First-principles data

Ba3Cr2S6 (R-3c)
functional: r2SCAN
per cent change in a-axis length for a unit-cell volume change of 1 per cent: 0.33
Δc/c (%) per 1% ΔV/V: 0.33

ordered Hg0.2Cd0.8Se (R3m)
functional: r2SCAN+rVV10
per cent change in a-axis length for a unit-cell volume change of 1 per cent: 0.33
Δc/c (%) per 1% ΔV/V: 0.33

chalcopyrite In0.5Ga0.5P (I-42d)
functional: r2SCAN
per cent change in a-axis length for a unit-cell volume change of 1 per cent: 0.33
Δc/c (%) per 1% ΔV/V: 0.34

PbSnTe2 (R-3m)
functional: r2SCAN+rVV10
per cent change in a-axis length for a unit-cell volume change of 1 per cent: 0.34
Δc/c (%) per 1% ΔV/V: 0.32